{"formula": "PdS2 on HfS2", "xc": "HSE06 with r2SCAN's spin-orbit shift", "calculated band gap E_g of HfS2 [eV]": 2.01, "calculated band gap E_g of PdS2 [eV]": 2.21}